DFT results

Calculations on tetragonal CeSb (cerium antimonide) in P4/mmm with r²SCAN+rVV10 yield an average volume of cerium atoms by Bader partitioning of 23.1 Å3 and an average volume of antimony atoms by Bader partitioning of 34.5 Å3.

Calculations on triclinic Co₂F₅ in P1̄ with r²SCAN+U yield an average volume of cobalt atoms by Bader partitioning of 8.2 Å3 and an average volume of fluorine atoms by Bader partitioning of 12.9 Å3.

With r²SCAN+rVV10, we obtain for triclinic C₇H₈CuIN₂O in P1̄ an average volume of nitrogen atoms by Bader partitioning of 12.4 Å3, an average volume of hydrogen atoms by Bader partitioning of 5.6 Å3, an average volume of copper atoms by Bader partitioning of 13.8 Å3, an average volume of carbon atoms by Bader partitioning of 9.7 Å3, an average volume of oxygen atoms by Bader partitioning of 15.9 Å3 and an average volume of iodine atoms by Bader partitioning of 45.5 Å3.

With r2SCAN, we obtain for Au4Sn2GeBi in I4/mmm an average volume of gold atoms by Bader partitioning of 25.0 Å3, an average volume of tin atoms by Bader partitioning of 20.5 Å3, an average volume of germanium atoms by Bader partitioning of 17.7 Å3 and an average volume of bismuth atoms by Bader partitioning of 23.9 Å3.

With r2SCAN, we obtain for UOs4B4 in I41/acd an average volume of uranium atoms by Bader partitioning of 17.2 Å3, an average volume of osmium atoms by Bader partitioning of 15.3 Å3 and an average volume of boron atoms by Bader partitioning of 7.2 Å3.

With r2SCAN, we obtain for rhombohedral RbRa₂IO₆ in R3̄ an average volume of rubidium atoms by Bader partitioning of 21.1 Å3, an average volume of radium atoms by Bader partitioning of 28.7 Å3, an average volume of iodine atoms by Bader partitioning of 8.4 Å3 and an average volume of oxygen atoms by Bader partitioning of 15.1 Å3.

Calculations on orthorhombic Ca₅MgAu₆ in Immm with r2SCAN yield an average volume of calcium atoms by Bader partitioning of 13.6 Å3, an average volume of magnesium atoms by Bader partitioning of 6.6 Å3 and an average volume of gold atoms by Bader partitioning of 32.6 Å3.

Calculations on monoclinic Ag₂MgCl₆ in P2₁/c with r²SCAN+rVV10 yield an average volume of silver atoms by Bader partitioning of 16.5 Å3, an average volume of magnesium atoms by Bader partitioning of 5.5 Å3 and an average volume of chlorine atoms by Bader partitioning of 28.1 Å3.

With r2SCAN, we obtain for hexagonal Zr₂N₂S in P6₃/mmc an average volume of zirconium atoms by Bader partitioning of 11.3 Å3, an average volume of nitrogen atoms by Bader partitioning of 13.4 Å3 and an average volume of sulfur atoms by Bader partitioning of 23.5 Å3.

With r2SCAN, we obtain for ScMnPd2 in P4/mmm an average volume of scandium atoms by Bader partitioning of 10.1 Å3, an average volume of manganese atoms by Bader partitioning of 12.8 Å3 and an average volume of palladium atoms by Bader partitioning of 20.8 Å3.

Calculations on orthorhombic VRhPd in Cmcm with r2SCAN yield an average volume of vanadium atoms by Bader partitioning of 9.8 Å3, an average volume of rhodium atoms by Bader partitioning of 16.4 Å3 and an average volume of palladium atoms by Bader partitioning of 15.5 Å3.

Calculations on cubic Sr₂Ca₆Ni in Fm3̄m with r2SCAN yield an average volume of strontium atoms by Bader partitioning of 36.1 Å3, an average volume of calcium atoms by Bader partitioning of 38.5 Å3 and an average volume of nickel atoms by Bader partitioning of 67.0 Å3.

Calculations on Zr(HPO3)2 in P-3 with r²SCAN+rVV10 yield an average volume of zirconium atoms by Bader partitioning of 10.0 Å3, an average volume of hydrogen atoms by Bader partitioning of 9.1 Å3, an average volume of phosphorus atoms by Bader partitioning of 3.6 Å3 and an average volume of oxygen atoms by Bader partitioning of 16.7 Å3.

With r2SCAN, we obtain for tetragonal Sr₂ScNi₃As₄ in P4̄m2 an average volume of strontium atoms by Bader partitioning of 17.7 Å3, an average volume of scandium atoms by Bader partitioning of 11.6 Å3, an average volume of nickel atoms by Bader partitioning of 15.3 Å3 and an average volume of arsenic atoms by Bader partitioning of 23.7 Å3.

With r²SCAN+rVV10, we obtain for triclinic Dy(IO₃)₃·2H₂O in P1̄ an average volume of dysprosium atoms by Bader partitioning of 12.9 Å3, an average volume of hydrogen atoms by Bader partitioning of 1.9 Å3, an average volume of iodine atoms by Bader partitioning of 16.0 Å3 and an average volume of oxygen atoms by Bader partitioning of 15.0 Å3.

With r2SCAN, we obtain for hexagonal Ni₃In an average volume of nickel atoms by Bader partitioning of 12.0 Å3 and an average volume of indium atoms by Bader partitioning of 14.7 Å3.